Computed values

| crystal | space group | system | functional | remark | result |
|---|---|---|---|---|---|
| molybdenum (Mo) | #229 | H in an interstitial position (H(i)), in equilibrium with H2 at 1 bar, compound phases excluded | r²SCAN+rVV10 on rescaled r²SCAN geometries | - | log10 of the solubility in H atoms per host atom (100 °C) -11.5; log10 of the solubility in H atoms per host atom (400 °C) -7.7; log10 of the solubility in H atoms per host atom (800 °C) -5.9 |
| tungsten (W) | #223 | bound vacancy–hydrogen pair, the lowest of the inequivalent W sites, vacancies in equilibrium, under 1 bar of H2, if no compound forms | r²SCAN+rVV10 on rescaled r²SCAN geometries | not checked against measurements | log10 of the solubility in H atoms per host atom (100 °C) -49.4; log10 of the solubility in H atoms per host atom (400 °C) -28.6; log10 of the solubility in H atoms per host atom (800 °C) -18.9 |
| ZrB2 | P6/mmm | interstitial H, under 1 bar of H2, if no compound forms | r2SCAN | not checked against measurements | log10 of the solubility in H atoms per host atom (100 °C) -23.9; log10 of the solubility in H atoms per host atom (400 °C) -14.9; log10 of the solubility in H atoms per host atom (800 °C) -10.7 |
| niobium(IV) carbide (NbC) | #225 | H in an interstitial position (H(i)), in equilibrium with H2 at 1 bar, compound phases excluded | RPBE on rescaled r²SCAN geometries | not checked against measurements; the defect's cell may have distorted, which slightly raises its energy | log10 of the solubility in H atoms per host atom (100 °C) -32.4; log10 of the solubility in H atoms per host atom (400 °C) -19.3; log10 of the solubility in H atoms per host atom (800 °C) -13.3 |
| niobium trialuminide (NbAl3) | #139 | H in an interstitial position (H(i)), in equilibrium with H2 at 1 bar, compound phases excluded | r2SCAN | not checked against measurements | log10 of the solubility in H atoms per host atom (100 °C) -10.2; log10 of the solubility in H atoms per host atom (400 °C) -7.3; log10 of the solubility in H atoms per host atom (800 °C) -5.9 |
| cobalt (Co) | #225 | bound vacancy–hydrogen pair, ferromagnetic phase exposed to H2 at 1 bar, equilibrated vacancy population, in the absence of compound formation | RPBE | not checked against measurements | log10 of the solubility in H atoms per host atom (100 °C) -25.8; log10 of the solubility in H atoms per host atom (400 °C) -15.4; log10 of the solubility in H atoms per host atom (800 °C) -10.5 |
| diniobium nitride (Nb2N) | #162 | H in an interstitial position (H(i)), in equilibrium with H2 at 1 bar, compound phases excluded | PBEsol on rescaled r²SCAN geometries | not checked against measurements; beyond the dilute limit, so only a formal value | log10 of the solubility in H atoms per host atom (100 °C) -0.3; log10 of the solubility in H atoms per host atom (400 °C) -1.9 |
| Ti2CN | #141 | H in an interstitial position (H(i)), in equilibrium with H2 at 1 bar, compound phases excluded | r2SCAN | not checked against measurements | log10 of the solubility in H atoms per host atom (100 °C) -27.1; log10 of the solubility in H atoms per host atom (400 °C) -16.5; log10 of the solubility in H atoms per host atom (800 °C) -11.7 |
| zirconium disilicide (ZrSi2) | #63 | H in an interstitial position (H(i)), in equilibrium with H2 at 1 bar, compound phases excluded | PBEsol on rescaled r²SCAN geometries | not checked against measurements | log10 of the solubility in H atoms per host atom (100 °C) -15.3; log10 of the solubility in H atoms per host atom (400 °C) -10.0; log10 of the solubility in H atoms per host atom (800 °C) -7.5 |
| titanium aluminum nitride (TiAlN2) | #141 | H in an interstitial position (H(i)), in equilibrium with H2 at 1 bar, compound phases excluded | r2SCAN | not checked against measurements | log10 of the solubility in H atoms per host atom (100 °C) -39.2; log10 of the solubility in H atoms per host atom (400 °C) -23.3; log10 of the solubility in H atoms per host atom (800 °C) -15.9 |
| Ni3Si | Pm-3m | interstitial H, under 1 bar of H2, if no compound forms | PBEsol on rescaled r²SCAN geometries | not checked against measurements | log10 of the solubility in H atoms per host atom (800 °C) -2.6 |
| rhodium aluminide (RhAl) | #221 | H in an interstitial position (H(i)), in equilibrium with H2 at 1 bar, compound phases excluded | RPBE on rescaled r²SCAN geometries | not checked against measurements | log10 of the solubility in H atoms per host atom (100 °C) -22.0; log10 of the solubility in H atoms per host atom (400 °C) -13.4; log10 of the solubility in H atoms per host atom (800 °C) -9.4 |
| Ru | P63/mmc | H trapped at a vacancy, vacancies in equilibrium, under 1 bar of H2, if no compound forms | r²SCAN+rVV10 on rescaled r²SCAN geometries | not checked against measurements | log10 of the solubility in H atoms per host atom (100 °C) -39.7; log10 of the solubility in H atoms per host atom (400 °C) -23.4; log10 of the solubility in H atoms per host atom (800 °C) -15.8 |
| hafnium (Hf) | #194 | bound vacancy–hydrogen pair, vacancies in thermal equilibrium, H2 partial pressure of 1 bar, neglecting compound formation | RPBE on rescaled r²SCAN geometries | not checked against measurements | log10 of the solubility in H atoms per host atom (100 °C) -24.7; log10 of the solubility in H atoms per host atom (400 °C) -14.9; log10 of the solubility in H atoms per host atom (800 °C) -10.3 |
| tungsten mononitride (WN) | #221 | H in an interstitial position (H(i)), in equilibrium with H2 at 1 bar, compound phases excluded | r2SCAN | not checked against measurements | log10 of the solubility in H atoms per host atom (100 °C) -5.2; log10 of the solubility in H atoms per host atom (400 °C) -4.7; log10 of the solubility in H atoms per host atom (800 °C) -4.4 |
| tantalum metal (Ta) | #229 | H in an interstitial position (H(i)), in equilibrium with H2 at 1 bar, compound phases excluded | RPBE on rescaled r²SCAN geometries | beyond the dilute limit, so only a formal value | log10 of the solubility in H atoms per host atom (100 °C) 0.1; log10 of the solubility in H atoms per host atom (400 °C) -1.2; log10 of the solubility in H atoms per host atom (800 °C) -1.9 |